First-principles data

crystal & space group & case & theory & remark & result \\
\hline
bare amorphous InGaZnO4 & - & etch step *GaCl2 + *O + HCl(g) → *GaCl2-Cl + *O-H (HCl splitting its H-Cl bond; once the site has reacted with 2 HCl), 1.16 nm² cell & rev-vdW-DF2//r2SCAN+rVV10 & not checked against measurements; one patch of a glass that a learned potential made & adsorption energy of the reactant in the initial state, negative when bound -0.73 eV \\
zinc-blende AlAs & F-43m & interstitial H, charge +1, Cs but nearly C3v symmetry, local vibrational mode: the 2nd highest of 6 & HSE06 at r2SCAN's lattice & may lie within the host's longitudinal optical band & ω$_{harm}$ (64-site cell, 1 k-point) 447 cm⁻¹ \\
4H-SiC & P63mc & interstitial Zn, 4H polytype, charge +2, no free-carrier scattering, 1e20 defects/cm³ & HSE06 (partly with r2SCAN force constants) + T-matrix and Boltzmann transport & the same calculation in r2SCAN missed its lab check on dopants that give free carriers; the defect's scattering is probably a little low & lattice thermal conductivity perpendicular to the c axis at 300 K 188 W/m-K; lattice contribution to the thermal conductivity in the c direction at 300 K 166 W/m-K \\
amorphous SiOCN with 11% H (modelled as Si40O40N18C10H14) & - & one HF molecule, at one cell's lowest site, centred 1.83 Å from the nearest atom of the undisturbed glass, closest contact H to N 1.45 Å & rev-vdW-DF2 on r2SCAN+rVV10 geometries & not checked against measurements; the glass is a bond-switching model; for the intact gas, which may also react with the glass & incorporation energy relative to the isolated gas species (negative if bound) -0.75 eV \\
Ta in place of one Mo atom 3.0 Å below the Mo(100) surface & - & - & rev-vdW-DF2 & - & Ta z-coordinate relative to the top atoms of the clean slab (positive towards vacuum) -3.02 Å; displacement Δr of Ta from its nominal lattice site 0.01 Å; shortest Ta–Mo distance 2.74 Å; q$_{Bader}$(Ta) 0.58 e; maximum atomic displacement d$_{max}$ in the host 0.03 Å \\
wurtzite AlN & P63mc & Sn on Al's site, charge -1, no free-carrier scattering, 1e20 defects/cm³, averaged over directions & r2SCAN + T-matrix and Boltzmann transport & this method missed its lab check on dopants that give free carriers; the defect's scattering is probably a little low & phonon thermal conductivity at 300 K with defect-induced force-constant changes but no mass difference 127 W/m-K \\
gas-phase ion-pair formation e⁻ + AsH2(OSiMe3) → AsH(OSiMe3)⁺ + H⁻ + e⁻ & - & - & r2SCAN-D4//ωB97X-D3(BJ) & not checked against measurements & thermochemical threshold at 0 K 9.86 eV \\
α-quartz silica & - & B–F complex (B$_\text{Si}$–F$_\text{O}$), charge -1, spin 1/2, about C1 symmetry, nucleus: O with 2 Si at 1.60 to 1.65 Å, 1.65 Å from the atom with the most spin, the higher in isotropic coupling's size of 2 such & r2SCAN on HSE06 geometries & this charge is never the stable one; in a test radical the isotropic part was over 25% off the all-electron value & isotropic part of the ¹⁷O hyperfine tensor -62.1 MHz; oxygen-17 anisotropic hyperfine constant b, defined by A∥ = a + 2b -5.38 MHz \\
Ru(chd)(CO)3 adsorbed on Ru(0001) & - & chd: 1,3-cyclohexadiene & detailed balance with unit sticking on rev-vdW-DF2 & this method missed its lab check on binding energies & log10 of the rate constant for desorption in s⁻¹ at 200 °C -19.1; log10 of the rate constant for desorption in s⁻¹ at 300 °C -12.1; log10 of the rate constant for desorption in s⁻¹ at 400 °C -7.3 \\
gas-phase dissociation GeMe(NMe2) → GeMe + NMe2 & - & - & r2SCAN-D4//ωB97X-D3(BJ) & not checked against measurements & 0 K bond dissociation energy 3.13 eV \\
antipolar orthorhombic (Pbca) ZrO2 with Ga on 3.12% of the cation sites and Ta on 3.12% of the cation sites & - & stress-free, one quasi-random Zr30GaTaO64 cell & DFT (LDA) & not checked against measurements & ΔE relative to the polar Pca2_1 phase -10.1 meV per formula unit \\
cubic yttria & - & Ge substituting for Y, on the 8a site with 6 O neighbours at a mean 2.28 Å, with the pure elements as reservoirs & r2SCAN with HSE06 band edges & not checked against measurements & formation energy (E$_{F}$ = E$_{g}$/2) 6.44 eV; equilibrium charge state for a mid-gap Fermi level 1 e \\